DFT results

PET-OMAD-S (machine-learned potential) gives RbScO₂ (space group #194) (-1% uniaxial deformation along [11̄00]) a strain energy per atom of 0.853 meV atom⁻¹ and an applied uniaxial stress (σ > 0 for tension) of -1.924 GPa.